Crystal	System	Theory	Remark	Activation barrier (from the start of the path) [eV]	Transition-state energy (relative to the separated reactants) [eV]	Overall barrier (largest rise from any state to a later one, desorption included) [eV]
α-cristobalite SiO2(101) with a single-silanol surface concentration of 4.9 × 10¹⁴ cm⁻²	reaction Ta-O-H* + SiH3(NiPr2) → Ta-O-SiH3* + HNiPr2 (next cycle's ligand exchange; following O-H* + TaCl5 → O-TaCl4* + HCl and then O-TaCl4* + H2O → O-TaCl3(OH)* + HCl and then O-TaCl3(OH)* + H2O → O-TaCl2(OH)2* + HCl and then O-TaCl2(OH)2* + H2O → O-TaCl(OH)3* + HCl and then O-TaCl(OH)3* + H2O → O-Ta(OH)4* + HCl; the grafted Ta is bonded to one O and one OH of the surface), 1.63 nm² cell	RPBE//r²SCAN+rVV10	r2SCAN+rVV10 missed its lab check on barriers; a barrierless path may exist; a higher saddle may lie on the way; the saddle covers only a later part of the step	0.14	0.28	0.33